DFT results

At the RPBE//r2SCAN+rVV10 level, the (-111) surface of monoclinic HfO2, bare at first, after ligand exchange of 10.7 O per nm² at a ratio of 2 F per O (1.31 nm² surface cell) (remark: a rebuilt layer, which a real surface needn't reach) shows a surface-modification-induced change in vacuum level relative to the electrostatic potential at the slab center of 1.98 eV.